DFT results

* gaseous BH3(OMe2), name: (dimethyl ether)trihydridoboron: binary-encounter-Bethe (BEB) theory on Hartree-Fock orbitals with an ωB97M-V threshold (remark: not checked against measurements) total electron impact ionisation cross-section at 12 eV 0.269 Å², total electron impact ionisation cross-section at 15 eV 1.12 Å², total electron impact ionisation cross-section at 20 eV 3.15 Å², total electron impact ionisation cross-section at 30 eV 6.53 Å², total electron impact ionisation cross-section at 50 eV 9.41 Å², total electron impact ionisation cross-section at 70 eV 10.1 Å²
* 5-layer stack of WS2 in AbA BcB CbC BcB AbA stacking, sites lettered from the bottom, anions in capitals: rev-vdW-DF2 with spin-orbit coupling (remark: not checked against measurements) computed energy gap 0.98 eV
* GaN (space group P63mc), wurtzite structure, in biaxial tension in (11-20), equal strains in the plane, free along its normal: RPBE average biaxial true stress at 12% equibiaxial strain 26.3 GPa
* ligand loss from adsorbed Ru(cyclo[C(CH₂CH₂)CHCHCHCHCH])(chd) to give Ru(chd)* and cyclo[C(CH₂CH₂)CHCHCHCHCH]* on Ru(10-15), chd: 1,3-cyclohexadiene: r2SCAN+rVV10//rev-vdW-DF2 (remark: the same calculation in rev-vdW-DF2 missed its lab check; a bond is so stretched that an adsorbate may be little more than its pieces; no saddle, and the path may rise further) ΔE_max of the proposed path vs. adsorbed reactant 0.01 eV
* OH-terminated amorphous HfO₂ (6.7 OH nm⁻²), reaction O-H* + SiH4 → O-SiH3* + H2, 1.19 nm² cell: HSE06-D3(BJ)//r2SCAN+rVV10 (remark: not checked against measurements; one patch of a glass that a learned potential made) ΔEr for forming the adsorbed products from the non-interacting reactants -0.47 eV, ΔEr for non-interacting reactants going to non-interacting products -0.35 eV, E_des of the gaseous product 0.11 eV
* cubic Li₂PdGa (space group F-43m), r2SCAN structure: r2SCAN + Boltzmann transport with a constant relaxation time (remark: this method missed its lab check on Hall coefficients for a constant mean free path; the mean Hall coefficient's sign depends on the scattering that is assumed) low-field Hall coefficient R0 at T = 295 K 0.551 ×10⁻¹⁰ m³/C
* vacancy-compensated Sm-doped Pca2₁ HfO₂, Sm on 12.5% of cation sites and vacancies on 3.12% of O sites, stress-free, one quasi-random Hf28Sm4O62 cell, lowest unconstrained path found for polarization reversal in 32 formula units: r2SCAN+rVV10 (remark: not checked against measurements) polarization reversal barrier 48.8 meV per formula unit
* β-Ga2O3 (space group C2/m), N on O's site next to a vacancy of O, charge 0, spin 1/2, on the O site with 3 Ga at a mean 1.91 Å and the O site with 4 Ga at a mean 2.01 Å, about Cs symmetry, nucleus: O with 3 Ga at 1.84 to 1.95 Å, 3.25 Å from the atom with the most spin, mean of 2 alike: r2SCAN on HSE06 geometries (remark: this charge is never the stable one) ¹⁷O NQCC 4.75 MHz, spin density integrated over the atom's Voronoi cell 0.022 electrons
* SiCl(CH3)3 adsorbed on Ir(111): optB88-vdW//rev-vdW-DF2 (remark: the same calculation in rev-vdW-DF2 missed its lab check on binding energies) harmonic Gibbs free energy of adsorption at 10 Pa and 200 °C 0.48 eV, harmonic Gibbs free energy of adsorption at 10 Pa and 300 °C 0.71 eV, harmonic Gibbs free energy of adsorption at 10 Pa and 400 °C 0.95 eV
* the aqueous reaction S(O)2(OH)(OOH) + Si2H6 → H2SO4 + SiH3(OSiH3), undissociated molecules at 1 mol/L in pure water, no explicit solvent: r2SCAN-D4/SMD//B3LYP-D4 (remark: checked against only a few measurements) ΔG_rxn at 25 °C -503.8 kJ/mol
* a-InGaZnO (In:Ga:Zn = 1:2:1), Ga atom (bonded to 5 O at 1.84 to 2.14 Å), defect-free, quenched sample 1: LAK on r2SCAN geometries (remark: such values missed their lab check; a learned potential made the glass) C_Q(⁷¹Ga) 15.3 MHz
* pristine Mo(110), reaction MoCl5 → MoCl5* (between the inhibitors) at a full inhibitor layer of butanethiol (bound by BuSH → C4H9S* + ½ H2; 5.9 per nm²), less one molecule per cell,, 1.54 nm² cell: r2SCAN+rVV10 (remark: not checked against measurements; the inhibitors move aside, over an unknown barrier; the top may be a constrained point on the way into the layer) transition-state energy relative to the separated reactants -1.65 eV
* cubic scandia (space group Ia-3), interstitial copper (Cuᵢ): DD-RSH-CAM (remark: a lower state may be missing; this method missed its lab check on levels) photoluminescence linewidth at room temperature for recombination of a conduction-band electron with the defect in charge state +2 0.81 eV
* HCO* → CH* + O* on Al/Sc-terminated Al₃Sc(111): rev-vdW-DF2 stretched C-O bond length in the TS geometry (bond breaking) 1.72 angstrom, imaginary frequency of the transition state (magnitude, rigid slab) 244 cm-1, q_Bader(ads) at the TS -2.47 e, ZPE(TS) − ZPE(reactant state) -0.06 eV
* 6-atom W cluster on the bare α-MoO₃(010) surface, lowest form found, unreacted with the surface: rev-vdW-DF2 (remark: the same calculation in r2SCAN+rVV10 missed its lab check; an atom lies within the surface; a larger cell may hold a lower, longer shape; rests on an intact structure that is metastable against reacting with the surface) E_4 + E_2 − EN (adsorbed clusters, N the total number of atoms) -2.01 eV
* hydroxylated (-111)-oriented monoclinic ZrO₂ surface with 2.3 × 10¹⁴ terminal OH, 2.3 × 10¹⁴ bridging OH and 2.3 × 10¹⁴ H₂O per cm², band of the O-H stretch of hydrogen-bonded OH bonded to two Zr (3 modes per cell), 1.3 nm² cell: r2SCAN+rVV10 (remark: such values missed their lab check in r2SCAN+rVV10) intensity-weighted average harmonic wavenumber 3543 cm-1, harmonic frequency ω of the deuterated analog (D for H) 2579 cm-1
* one Mo atom on free-standing pristine monolayer WSe₂ in the 1H phase, under 6% biaxial tension, where it lands: r2SCAN+rVV10 (remark: this method missed its lab check) out-of-plane distance from the center plane of the sheet 2.95 angstrom
* the gas-phase reaction Nb(vinyl)F4 → NbF4 + vinyl: a collision-limit estimate on PBE0-D3(BJ) (remark: not checked against measurements) log10(k∞,max/s⁻¹) at 200 °C -9.3, log10(k∞,max/s⁻¹) at 300 °C -4.4, log10(k∞,max/s⁻¹) at 400 °C -0.9
* WO₃(001) (monoclinic, clean surface), ordered monolayer of the amine C18H39N (R-NH2 → RNH2*, R = octadecyl), 1.84 molecules per nm², 1 per cell: r2SCAN+rVV10 on rev-vdW-DF2 geometries (remark: this kind of calculation missed its lab check; such changes were mostly too negative) coating-induced work function change Δφ from the vacuum level shift under flat-band conditions -1.29 eV
* coherently strained Ta on Al(110), 1 monolayer: r2SCAN+rVV10 work function 4.42 eV, shortest bond from the contact layer to a substrate Al atom 2.70 angstrom, magnitude of the topmost atomic layer's Hirshfeld magnetic moment per atom (spin only) 0.64 μB, εd − EF (top layer) 0.59 eV
* *SiI₃N(CH₃)₂ → *SiI₂N(CH₃)₂ + *I on C54-TiSi₂(111) (Si-terminated): rev-vdW-DF2 (remark: this method missed its lab check) intrinsic activation energy of the surface step, from the adsorbed reactant 0.27 eV, ETS − E(gas-phase reactant) -0.65 eV
* a-InGaZnO (In:Ga:Zn = 5:1:3), H atom (neighbours In at 1.89 Å (which has 5 O), In at 2.16 Å (5 O); nearest O at 2.76 and 2.83 Å; H at 1.79 Å) at an O vacancy holding two H (charge +2; as one H on metal and a hydroxyl; the missing O was bonded to 3 In and 1 Zn; nearest metals In at 2.0 Å, In at 2.5 Å, In at 2.6 Å, Zn at 2.6 Å and In at 3.6 Å): HSE06 on r2SCAN geometries (remark: such values missed their lab check, which had only other elements; a learned potential made the glass) ²H quadrupolar coupling constant (C_Q) 0.045 MHz, asymmetry parameter of the nuclear quadrupole interaction 0.18
* o-phase Hf₀.₅Zr₀.₅O₂(100) on an amorphous SiO₂ layer, Si atom (bonded to 4 O at 1.56 to 1.82 Å; 2.8 Å from the defect's centre; 4.6 Å into the amorphous SiO2 from the interface) at an O vacancy (charge +2; 3.3 Å into the amorphous SiO2 from the interface) in a stack: HSE06 ΔSCF (remark: atoms' shifts narrowly missed their lab check; one small model of the interface; the alloy is an ordered stand-in; the frozen core made Si's shifts 12% too large in test molecules) silicon 2p binding energy minus its average over the interior of the amorphous SiO₂ lacking the defect 1.95 eV
* rutile TiO₂ with 2 Ti replaced by Ta and 2 O by N in a supercell of 8 formula units, lowest arrangement found, stress-free, space group P1, the ideal rutile cell's axes a ≤ b: PBEsol (remark: the same calculation in PBEsol on the r2SCAN+rVV10 structure missed its lab check) a-axis high-frequency permittivity ε∞ 7.47, high-frequency dielectric constant along b 7.49, optical-frequency dielectric constant for E ∥ c 8.89
* NiF₂* → NiF* + F* on Ni/Si-terminated NiSi(111): harmonic transition-state theory on optB88-vdW//rev-vdW-DF2 (remark: the same calculation in rev-vdW-DF2 missed its lab check on barriers; a bond is so stretched that an adsorbate may be little more than its pieces; the saddle has no imaginary mode on a rigid slab; the surface itself rearranges; the barrier may be too low, as DFT didn't follow the whole path) log10 of the reverse rate constant in s⁻¹ at 300 °C, per site at unit coverages 1.5
* gaseous Fe(dmap)2, dmap: 1-dimethylamino-2-propoxo: ωB97M-V//PBE0-D3(BJ) (remark: a ground state's spin is unsure) E(triplet) − E(quintet) 13.4 kJ/mol, energy of the broken-symmetry singlet relative to the quintet 65.4 kJ/mol
* aqueous-phase [Ti(C₂H₇O₇P₂)(OH)(H₂O)₃]2+, octahedral, singlet, ligand bound by 2 phosphoryl O, protonated at alcohol O and phosphoryl O ×3; ligand, in any protonation state: 1-hydroxyethane-1,1-diphosphonate: B3LYP-D4/C-PCM with no outer waters shortest bond length from Ti to the ligand's phosphoryl O 1.878 Å, longest bond length from Ti to the ligand's phosphoryl O 2.039 Å, r(Ti-OH) 1.743 angstrom, d_min(Ti–OH2) 2.048 angstrom, maximum Ti–O(water) bond length 2.072 angstrom
* gaseous Ga(OH), name: hydroxogallium: ωB97X-D3(BJ) zero-point energy 0.311 eV
* amorphous SiO2 with 4.1 OH per nm², Cl atom (in ClHf; bonded to Hf) of the adsorbed product of the step O-H* + (O)2HfCl2* → (O)3HfCl* + HCl (earlier: HfCl4 binds at O-H and loses Cl as HCl, then the grafted group loses Cl as HCl to another O-H), coverage 0.69 per nm²: PBEsol ΔSCF on r2SCAN+rVV10 geometries (remark: not checked against measurements; one small patch, and a learned potential made the glass; the surface is metastable, as it has a lower form; the product may have lower forms) Cl 2p3/2 binding energy shift relative to Cl bonded to Hf in gas-phase HfCl₄ -0.90 eV
* cubic Rh (rhodium metal) (space group Fm-3m), rhodium divacancy: PBEsol (remark: not checked against measurements) E_bind (positive means attraction) for 2 × Rh vacancy 0.04 eV
* orthorhombic CaPtGe (space group Pnma), r2SCAN structure, axes b < a < c: r2SCAN + SOC areal ballistic conductance for transport normal to the (111) plane 0.440 ×10¹⁵ S/m²
* Sn_Zn with added H near the a-Al₂O₃/a-InGaZn₄O₇ interface, 6.8 Å into the amorphous InGaZn4O7 from interface 1: HISS (remark: one site in one model; the glass itself may hold the carrier; the same calculation in HSE06 missed its lab check) defect level (+3/+1) above EV of a-InGaZn₄O₇ 2.90 eV